DFT results

We ran HISS on Ti5Pt3 [P-4m2] and found that its average DOS within approximately ±0.2 eV of the Fermi level is 0.432 states/eV per atom.

When In2Ir [P-62m] is calculated with SG4, the average DOS within approximately ±0.2 eV of the Fermi level is 0.409 states/eV per atom.

When MgTaRh2 [P4/mmm] (on the lattice of MgWRh2) is calculated with PBEsol, the average DOS within approximately ±0.2 eV of the Fermi level is 0.742 states/eV per atom, the average vF is 5.318 10⁵ m/s, the Drude plasma energy ħω_p averaged over directions is 7.005 eV, the in-plane Drude plasma frequency is 6.735 eV, the Drude ħω_p (c-axis component) is 7.515 eV and the mean ρ0 × λ over crystal directions is 6.427 10⁻¹⁶ Ω m².

We ran LDA on SnZnCu2Se3Te [Cm] (-2.4% equibiaxial strain in (001)) and found that its average DOS within approximately ±0.2 eV of the Fermi level is 0.100 states/eV per atom.

We ran AM05 on TaTiMo4 [P-3m1] and found that its average DOS within approximately ±0.2 eV of the Fermi level is 0.754 states/eV per atom.

We ran PBEsol on SnSc4C2Se [P-6m2] and found that its average DOS within approximately ±0.2 eV of the Fermi level is 0.257 states/eV per atom, its G_Hill is 74.28 GPa, its E_VRH is 181.2 GPa, its C11 is 212.3 GPa, its C12 is 64.04 GPa and its C13 is 51.58 GPa.

When Cu3SrO4 [Cmmm] (-1.5% strain along [010], no Poisson relaxation) is calculated with TM, the average DOS within approximately ±0.2 eV of the Fermi level is 0.387 states/eV per atom and the largest single-site spin moment (m_max) is 0.000 μ_B.

We ran PBEsol on ordered Hf0.75Zr0.25C [P4/mmm] and found that its average DOS within approximately ±0.2 eV of the Fermi level is 0.145 states/eV per atom.

We ran r2SCAN on Al3Ru4Ge [P4/mmm] (same cell size and shape as Fe4Al3Ge) and found that its average DOS within approximately ±0.2 eV of the Fermi level is 0.519 states/eV per atom.

We ran SCAN+rVV10 on Ba2Ir2CuRhB4 [C222] and found that its average DOS within approximately ±0.2 eV of the Fermi level is 0.419 states/eV per atom.

When Zr2CdN [R3m] is calculated with rSCAN, the average DOS within approximately ±0.2 eV of the Fermi level is 0.477 states/eV per atom and the average vF is 3.925 10⁵ m/s.

We ran HISS+SOC on Hf3CO2 [Immm] and found that its average DOS within approximately ±0.2 eV of the Fermi level is 0.210 states/eV per atom.

We ran optB88-vdW on Zr2SSeTe2 [P3m1] (-0.8% uniaxial strain along [11-20]) and found that its average DOS within approximately ±0.2 eV of the Fermi level is 0.525 states/eV per atom, its strain energy per atom is 0.315 meV atom⁻¹ and its σ (uniaxial, tension positive) is -0.333 GPa.

We ran PBEsol+U on CsLiZnF6 [P312] and found that its average DOS within approximately ±0.2 eV of the Fermi level is 1.868 states/eV per atom.

We ran r2SCAN on Nb4MoCN4 [P3m1] and found that its average DOS within approximately ±0.2 eV of the Fermi level is 0.226 states/eV per atom.

We ran r2SCAN on AuNbTa2 [P4/mmm] and found that its average DOS within approximately ±0.2 eV of the Fermi level is 0.841 states/eV per atom and its average vF is 3.970 10⁵ m/s.

We ran HSE06 on α-Ti (+2% [0001] uniaxial strain) and found that its average DOS within approximately ±0.2 eV of the Fermi level is 0.574 states/eV per atom, its average vF is 4.135 10⁵ m/s, its strain energy per atom is 4.662 meV atom⁻¹ and its σ (uniaxial, tension positive) is 4.352 GPa.

We ran MS0 on GaZnRh4Sc2 [P4/mmm] and found that its average DOS within approximately ±0.2 eV of the Fermi level is 0.311 states/eV per atom.

We ran LDA on Sr4La [R-3m] and found that its average DOS within approximately ±0.2 eV of the Fermi level is 1.181 states/eV per atom.

When SnZrTe4 [P3m1] is calculated with LDA, the average DOS within approximately ±0.2 eV of the Fermi level is 0.418 states/eV per atom.

When Al7Cu [Fmmm] (same cell size and shape as AgAl7) is calculated with r2SCAN, the average DOS within approximately ±0.2 eV of the Fermi level is 0.336 states/eV per atom.

When LaFe2C2 [I4/mmm] is calculated with HSE06, the average DOS within approximately ±0.2 eV of the Fermi level is 0.329 states/eV per atom, the G_Hill is 98.70 GPa, the E_VRH is 249.4 GPa, the C11 is 407.1 GPa, the C12 is 92.94 GPa and the C13 is 99.12 GPa.

We ran AM05 on MnFe2Ni [P4/mmm] (at 2.5 GPa) (remark: doubtful: it relaxed to a cell whose proportions differ from the given one's by over 8%) and found that its average DOS within approximately ±0.2 eV of the Fermi level is 1.724 states/eV per atom, its average vF is 2.243 10⁵ m/s, its degree of spin polarisation around EF is 29.84 % and its largest single-site spin moment (m_max) is 1.103 μ_B.

We ran BEEF-vdW on InB4N4P [R3m] and found that its average DOS within approximately ±0.2 eV of the Fermi level is 0.122 states/eV per atom.

We ran optB88-vdW on Mn2FeZn [P4/mmm] and found that its average DOS within approximately ±0.2 eV of the Fermi level is 0.901 states/eV per atom, its average vF is 1.620 10⁵ m/s, its degree of spin polarisation around EF is 32.40 % and its largest single-site spin moment (m_max) is 2.330 μ_B.

We ran r²SCAN+D3(BJ) on TiMoS3Se [P3m1] (+2.25% uniaxial strain along [11-20], other dimensions held) and found that its average DOS within approximately ±0.2 eV of the Fermi level is 0.374 states/eV per atom, its strain energy per atom is 5.314 meV atom⁻¹ and its σ (uniaxial, tension positive) is 3.844 GPa.

We ran HSE06 on infinite-layer CuSrO2 and found that its average DOS within approximately ±0.2 eV of the Fermi level is 0.140 states/eV per atom.

We ran r²SCAN+rVV10 on Sn3TeS2Se3 [P3m1] (same cell size and shape as Pt3TeS2Se3) and found that its average DOS within approximately ±0.2 eV of the Fermi level is 0.138 states/eV per atom.

When Ga2Mg6N [Fm-3m] is calculated with r²SCAN+D4, the average DOS within approximately ±0.2 eV of the Fermi level is 0.407 states/eV per atom.

When MoTa2AsP2 [Amm2] is calculated with PBEsol, the average DOS within approximately ±0.2 eV of the Fermi level is 0.447 states/eV per atom, the G_Hill is 127.1 GPa, the E_VRH is 317.3 GPa, the Drude plasma energy ħω_p averaged over directions is 3.715 eV, the mean ρ0 × λ over crystal directions is 15.48 10⁻¹⁶ Ω m² and the Poisson's ratio (Voigt–Reuss–Hill average) is 0.248.

We ran HSE06 on In3TeIS [P3m1] and found that its average DOS within approximately ±0.2 eV of the Fermi level is 0.203 states/eV per atom.

We ran rMGGAC on Al4CuAg [P4/mmm] and found that its average DOS within approximately ±0.2 eV of the Fermi level is 0.241 states/eV per atom.